Calculated properties

## BaCu₂F₈ [#82]
DFT-r2SCAN results
average Bader volume of Ba: 22.9 Å3
average Bader volume of Cu: 10.0 Å3
average Bader volume of F: 14.3 Å3

## C₂₀H₁₄F₄I₂N₄O₂ [#2]
r2SCAN+rVV10 results
bulk elastic modulus: 14 GPa

## PdSiTe₄ [#12]
r2SCAN+rVV10 results
Pd 4d orbital occupancy per atom: 9.1
EF-referenced center of mass of the occupied Pd 4d partial DOS: -4.24 eV
Si 3p orbital occupancy per atom: 2.6
Te 5s orbital occupancy per atom: 1.8
EF-referenced center of mass of the occupied Te 5s partial DOS: -11.50 eV
Te 5p orbital occupancy per atom: 4.1

## CaNa₂O₄Pb [#10]
DFT-HSE06 results
calculated electronic band gap: 2.46 eV